Computed values

Q: What does rev-vdW-DF2 give for Hf/β-Si₃N₄(0001) (single adatom, clean surface) (remark: the same calculation in r2SCAN+rVV10 missed its lab check on barriers; the adatom is metastable, as it's lower once it enters or rearranges the surface; it may sink or react before it hops; the surface is metastable, as it has a lower form)?
A: The hopping diffusion barrier E_hop along the lowest-barrier direction is 2.427 eV.

Task: estimate the r²SCAN+rVV10 result for the band of the Si-O stretch of O bonded to two Hf and Si (one mode per cell) at the reacting site after the step SiCl4 → SiCl3* + Cl* on bare monoclinic HfO₂ (1̄11) slab (1.3 nm² cell) (remark: the product may have lower forms).
Answer: average length of the stretching bonds 1.604 Å and Cartesian force constant of the bonded pair projected onto the bond axis 29.4 eV/Å²

Q: What does r²SCAN give for a periodically ordered alloy containing 1 B_N per 8 N lattice sites in titanium nitride (Fm3̄m) (neutral Ti8N7B cell of symmetry Fm-3m, in tension along [100], other stresses relaxed)?
A: The separation of the titanium–nitrogen neighbours most extended by the load at 12.5% applied tensile strain is 2.562 Å, the separation of the titanium–nitrogen neighbours most extended by the load at 15% applied tensile strain is 2.659 Å, the separation of the titanium–nitrogen neighbours most extended by the load at 17.5% applied tensile strain is 2.756 Å and the separation of the titanium–nitrogen neighbours most extended by the load at 20% applied tensile strain is 2.846 Å.

Task: estimate the RPBE result for a dangling orbital on arsenic back-bonded to two Ga atoms close to where Al2O3 meets the As-terminated (001) face of GaAs (0.7 Å into the GaAs from interface 1, the upper As-terminated (001) face of GaAs against Al2O3, total charge 0, reaction: among the atoms of As-H + H2O, a step that breaks As-H and O-H and forms As-As, Al-O and H-H) (remark: one path at one site in one model; not checked against measurements).
Answer: initial-state energy EIS referenced to the isolated neutral passivated dangling bond and H₂O(g) 0.57 eV and FS energy vs. lone neutral passivated center and H₂O(g) -0.22 eV

Q: What does RPBE ΔSCF on r²SCAN+rVV10 geometries give for an O atom (bonded to H and Si, and to Ir of the surface) of intact adsorbed SiMe3(OH) on clean Ir(111) surface (coverage 0.98 per nm²) (remark: its lab check passed, but had no case like this)?
A: The BE(O 1s) relative to the Fermi edge with single-line experimental calibration is 532.13 eV.

Task: estimate the DD-r²SCAN result for S on N's site next to a vacancy of Al in wurtzite AlN (P63mc) (net spin 2 μB at charge 0 and 1 μB at charge -1, in a metastable form at charge -1).
Answer: transition level ε(0/−) measured from the VBM 2.62 eV and transition level ε(0/−) measured down from the CBM 4.02 eV

Q: What does TASK on r²SCAN+rVV10 geometries give for a polar o-phase (Pca21) Hf₀.₅Zr₀.₅O₂ (111) layer between two grounded Ir (111) contacts (6 cation planes thick, ordered alloy, fcc Ir strained to fit the film, abrupt single-domain model, polarization counted from cubic fluorite, with 1/2 H added for each outermost cation at its top interface, polarized toward the top interface) (remark: the same calculation in HSE06 missed its lab check)?
A: The n-type Schottky barrier with polarisation pointing away from the interface is 2.53 eV, the electron Schottky barrier height with polarization pointing toward the interface is 2.44 eV, the Schottky barrier for holes ΦBp (P away from the contact) is 2.80 eV and the hole injection barrier at the electrode to which the polarization points is 2.90 eV.

Q: What does transition-state theory on RPBE with r²SCAN+rVV10's prefactor give for an individual Pb atom on the (111) surface of Au (remark: the same calculation in r2SCAN+rVV10 missed its lab check on barriers; only a scale, as the barrier is under 3 kT)?
A: The jump rate per path along the easiest diffusion direction at 25 °C is 6.6e+10 s⁻¹, the jump rate per path along the easiest diffusion direction at 100 °C is 1.2e+11 s⁻¹, the jump rate per path along the easiest diffusion direction at 250 °C is 2.2e+11 s⁻¹ and the jump rate per path along the easiest diffusion direction at 400 °C is 3.2e+11 s⁻¹.

Task: estimate the ωB97M-V//ωB97X-D3(BJ) result for the gas-phase abstraction Cu(N,N'-diisopropylacetamidinate) + O → Cu(CH₃CH(CH₃)NC(CH₂)NCH(CH₃)CH₃) + OH (iPr-amd: N,N'-diisopropylacetamidinate) (remark: this method missed its lab check on transition metals' reaction enthalpies).
Answer: enthalpy of reaction at 298 K -25.4 kJ/mol, ΔrG(100 °C, 1 bar) -34.1 kJ/mol, ΔrG(200 °C, 1 bar) -36.7 kJ/mol, ΔrG(300 °C, 1 bar) -39.5 kJ/mol and ΔrG(400 °C, 1 bar) -42.3 kJ/mol

Task: estimate the r²SCAN molecular dynamics result for the recoil ejection of AlF from the surface of bare α-Al₂O₃(0001) treated so that O is replaced by 2 F (7.3 per nm²) (kick along the outward normal to the group AlF as a whole, which has 1 Al-O and 2 Al-F bonds to the surface and whose Al lies 0.88 Å below the highest atom, 1.37 nm² cell at 0 K, one trajectory after a recoil of 8.51 eV).
Answer: outgoing polar angle θ_out of AlF₃ at the point of escape 56 deg, in-plane centre-of-mass kinetic energy of the AlF₃ group as it comes free 0.63 eV, KE_rot + KE_vib of AlF₃ as it clears the surface 0.93 eV, substrate kinetic energy as AlF₃ escapes from the surface 0.49 eV and displacement of the most displaced slab atom as the departing AlF₃ clears the surface 0.32 Å

Q: What does TASK on r²SCAN geometries give for O-doped BP (F-43m, 3.12% of P sites substituted, 1.3×10²¹ cm⁻³) (periodic array of neutral dopants, at the undoped r2SCAN lattice, site symmetry 3m, no spin-orbit coupling) (remark: not checked against measurements)?
A: The total magnetic moment per dopant is 1 μ_B, the local magnetic moment of O is 0.03 μ_B and the magnetic moment on the atoms neighboring O is 0.35 μ_B.

Q: What does r²SCAN-D4//ωB97X-D3(BJ) give for the gas-phase dissociative ionization e⁻ + SiF3(iPr-amd) → SiF3⁺ + iPr-amd + 2 e⁻ (iPr-amd: N,N'-diisopropylacetamidinato) (remark: not checked against measurements)?
A: The thermochemical threshold at 0 K is 13.72 eV.

Task: estimate the result of a collision-limit estimate on CCSD(T)//PBE0-D3(BJ) with Lindemann falloff for the gas-phase reaction O3 → O2 + O (remark: not checked against measurements; the program warned about an electronic state).
Answer: log10 of an upper bound on the rate constant in s⁻¹ at 300 °C, in 100 Pa of N₂ 0.1

Q: What does r²SCAN give for the Hᵢ–F_O complex in romarchite (tin monoxide) (charge 0, C2 but nearly C2v symmetry, local vibrational mode: the 2nd highest of 3)?
A: The fraction of the mode's kinetic energy localized on the defect's H atom is 0.95, the fraction of the mode's kinetic energy localized on the defect's F atom is 0.03 and the inclination to the c axis of the motion of the hydrogen atom in the defect is 1 deg.

Task: estimate the DD-PBE0 on HSE06 geometries result for Cu_Si in 3C-silicon carbide (3C polytype, charge -2, spin 1/2, about C1 symmetry, nucleus: C with 3 Si at 1.81 to 1.83 Å and 1 Cu at 2.02 Å, 2.02 Å from the atom with the most spin).
Answer: ¹³C isotropic hyperfine parameter a_iso 23.2 MHz, ¹³C anisotropic hyperfine parameter b (A∥ = a + 2b) 11.3 MHz and integrated spin magnetization in the atom's Voronoi volume 0.113 electrons

Task: estimate the HSE06//r²SCAN+rVV10 result for initially bare α-MoO3(010), after adsorbing 7.0 HF per nm² (1.29 nm² cell) (remark: a rebuilt layer, which a real surface needn't reach; the slab may be too thin).
Answer: energy of the highest occupied electronic state in the slab's upper half, with the vacuum level at zero -9.52 eV and conduction band minimum of the slab's upper half relative to vacuum -5.85 eV

Q: What does rev-vdW-DF2 give for a bilayer of GaSe-type Ga2SSe (S-Ga-Ga-Se from the bottom) on GaS midway between AbbA BaaB and AbbA CbbC stacking (sites lettered from the bottom, anions in capitals, strained to a common lattice) (remark: not checked against measurements; sensitive to the choice of valence shells)?
A: The energy difference from the AbbA BaaB stacking is 12.85 meV per unit cell and the vdW gap d_vdW (atomic plane to atomic plane) is 3.234 Å.

Q: What does r²SCAN with HSE06 band edges give for Ce on Be's site in wurtzite BeO (P63mc) (remark: an unsure finite-size correction; such peaks were too low in GaN; not checked against measurements)?
A: The peak photon energy emitted if electron capture by the +2 charge state is radiative is 5.31 eV.

Task: estimate the r²SCAN+rVV10//rev-vdW-DF2 result for the reaction Al(CH3)3* → Al(CH3)2* + CH3* on Al-terminated θ-CuAl2(001) precovered with 2.2 Me-amd per nm² (1.83 nm² cell, Me-amd: N,N'-dimethylacetamidinate) (remark: the same calculation in rev-vdW-DF2 missed its lab check on clean surfaces' barriers; the layer has a lower arrangement that the search missed).
Answer: energy barrier for the surface reaction from the adsorbed initial state 0.43 eV, reverse activation barrier from the separately adsorbed products 0.59 eV and saddle-point energy with respect to the gaseous reactant -0.82 eV

Task: estimate the rev-vdW-DF2 result for the band of the antisymmetric N-C stretch of CH3 bonded to N (2 modes per cell) at the reacting site after the step Si-H* + HfCp(NMe2)3 → Si-Hf(C5H5)(NMe2)2* + HNMe2 on H/Si(100)-(2×1) at 1 ML coverage (one H on each dimerized Si) (1.2 nm² cell) (remark: the product may have lower forms).
Answer: harmonic vibrational frequency (intensity-weighted average) 1146 cm⁻¹

Task: estimate the rev-vdW-DF2 result for the reaction Hf(N(CH3)2)Cp(NH)* → Hf(HN(CH3)2)CpN* on Hf/N-terminated HfN(100).
Answer: dTS(N-H), breaking bond 1.26 Å, N···H distance in the TS geometry (bond making) 1.36 Å, TS imaginary mode frequency with a frozen slab (absolute value) 1227 cm⁻¹, q_Bader(ads) at the TS -0.66 e and zero-point energy correction to the forward activation energy -0.13 eV

Q: What does TASK give for an O vacancy near the o-Hf₀.₅Zr₀.₅O₂(100)/a-Al₂O₃ interface (0.0 Å into the amorphous Al2O3 from interface 1) (remark: one site in one model; the same calculation in HSE06 missed its lab check)?
A: The thermodynamic transition level (+1/0) with respect to the valence band maximum of orthorhombic Hf₀.₅Zr₀.₅O₂ is 4.13 eV and the thermodynamic transition level (0/-1) with respect to the valence band maximum of orthorhombic Hf₀.₅Zr₀.₅O₂ is 4.94 eV.

Q: What does r²SCAN ΔSCF give for the metal atom (of those within 4 Å) whose 1s level changes most at an O vacancy (charge +2) in low-density amorphous structure of InGaZnO₄ at 5.24 grams per cubic centimetre (remark: not checked against measurements; a learned potential made the glass; some sites aren't minima in HSE06; most sites include a lasting rearrangement of the glass)?
A: The 1σ width of the Zn 2p core-level shift (CLS) distribution for the 21 sites where that species is Zn is 0.51 eV.

Task: estimate the HSE06 on r²SCAN geometries result for a Ga atom (bonded to 4 O; 3.67 Å from the defect) at an O vacancy (charge +2; the missing O was bonded to 1 Ga and 3 Zn; nearest metals Zn at 2.2 Å, Ga at 2.3 Å, Zn at 2.5 Å, Zn at 2.6 Å and Ga at 3.1 Å) in amorphous mixed oxide of indium, gallium and zinc in the atomic proportions 1:3:6 (remark: such values missed their lab check; a learned potential made the glass; includes a lasting rearrangement of the glass).
Answer: C_Q (e²qQ/h) of ⁷¹Ga 12.8 MHz